Calculated properties

compound; space group; system; theory; remark; result
rearranged m-HfO2(001) slab with HCl adsorbed on the bare surface at an areal density of 5.7 nm⁻²; -; A = 1.05 nm² per surface cell; r2SCAN+rVV10; a rebuilt layer, which a real surface needn't reach; "mean Bader charge of added Cl bonded to 2 Hf -0.69 e; d(Cl-Hf), mean for added Cl bonded to 2 Hf 2.635 angstrom"
the reaction hfac* → CF3C(O)CC(CF3)O* + H* on Rh(211); -; hfac: hexafluoroacetylacetonate; RPBE//rev-vdW-DF2; not checked against measurements; ΔE of reaction with adsorbates at infinite separation 0.56 eV
gas-phase reaction RuCl3 + SiH4 → RuHCl2 + SiH3Cl; -; -; PBE0-D3(BJ); "not checked against measurements; the reactants first form a complex; oxidative addition wasn't searched"; "ΔH‡ (298 K), one step, relative to separated reactants -27.4 kJ mol⁻¹; Eyring activation entropy of one step at 298 K and 1 bar, with separated reactants as reference -142 J/(mol K)"
interstitial O2 in a-InGaZnO with In:Ga:Zn = 1:3:2; -; void-adjacent site average; DD-PBE0; "a learned potential made the glass; not checked against measurements, and a related check on crystals missed"; "(0/-2) thermodynamic transition level below the conduction band edge 1.20 eV; (0/-1) thermodynamic transition level below the conduction band edge 1.27 eV; (-1/-2) thermodynamic transition level below the conduction band edge 1.13 eV"
c-Si; -; interstitial scandium atom (Sc_i), lowest formation energy configuration for each q; DD-r2SCAN; the spin is unsure; "V_rel (q = 0) 11.3 Å^3; slope of the defect formation energy versus biaxial strain in the (001) plane (tensile positive) for charge state 0 -88 meV/%; ∂E_form/∂ε for [110] uniaxial loading with free lateral relaxation, tensile strain positive, charge 0 -41 meV/%"
a regular Zn-O bond near the interface of amorphous SiO2 on amorphous InGaZnO4; -; 0.6 Å into the amorphous SiO2 from interface 1, total charge 0, reaction: among the atoms of Zn-O + NH3, a step that breaks In-O, In-O, Zn-O, Zn-O, Zn-O, Si-N and N-H and forms In-O, Zn-N, Zn-O, Zn-N and O-H; HISS + transition-state theory with a kT/h prefactor; "one path at one site in one model; a more direct path may be much lower; may include a change elsewhere in the stack; not checked against measurements"; "log10 of the zero-point-energy-corrected forward reaction frequency in Hz (s⁻¹) at 125 °C -38.4; log10 of the zero-point-energy-corrected forward reaction frequency in Hz (s⁻¹) at 400 °C -17.2; log10(k_reverse [s⁻¹]) at 125 °C, incl. ZPE -8.5; log10(k_reverse [s⁻¹]) at 400 °C, incl. ZPE 0.5"
zinc-blende GaAs; F-43m; interstitial Zn, charge +2, no free-carrier scattering, 1e20 defects/cm³; HSE06 (partly with r2SCAN force constants) + T-matrix and Boltzmann transport; "the same calculation in r2SCAN missed its lab check on dopants that give free carriers; the defect's scattering is probably a little low"; "relative decrease in lattice thermal conductivity κL at 300 K 43 %; additional thermal resistivity at 300 K 16 m K/kW"
gas-phase reaction ZnH(NEtMe) → Zn + HNEtMe; -; -; ωB97M(2)//PBE0-D3(BJ); not checked against measurements; reaction enthalpy ΔHr at T = 298 K 5.3 kJ mol⁻¹
reaction Pt(MeCp)* + H* → Pt* + MeCpH* on Si-terminated PtSi(011) (axes b < a < c); -; MeCpH: 1-methylcyclopentadiene; r2SCAN+rVV10//rev-vdW-DF2; this method puts whole depositions too far uphill; ΔE of reaction with adsorbates at infinite separation 0.27 eV
H-terminated GaN(0001) apart from the reaction site; -; reaction Cl* + H* → HCl(g) (recombinative desorption) at two neighbouring top atoms (Ga-Cl and Ga-H), θ(H) = 3/4, in-plane cell area 1.05 nm²; r2SCAN+rVV10; -; zero-point vibrational energy (ZPVE) correction to the reaction energy for forming the separated products -0.08 eV
N site occupied by Al in a stack of amorphous Al2O3 between two TiN(001) contacts; -; 1.8 angstrom from the electrode's outer atomic plane at interface no. 1, bonding partners 1 Al and 5 Ti, 8.6×10¹³ per square centimetre; LAK; "one site in one model; the defect moves or rebonds away from this site; includes a wider rearrangement of the stack; not checked against measurements"; formation energy at the electrode's Fermi level (against fcc Al and N2 molecules) 6.40 eV
gas-phase formation of SiF3OCH3 and HF from SiF4 and CH3OH by protonolysis; -; -; ωB97X-D3(BJ); -; "ΔS‡ (298 K, 1 bar, singlet path, vs. separated reactants) -147.2 J/(mol K); ZPE(TS) − ΣZPE(isolated reactants) for the singlet path -3.0 kJ mol⁻¹"